Calculated properties

[DFT-r2SCAN] Be/ZnO (10-10): interface energy = -1.91 J/m²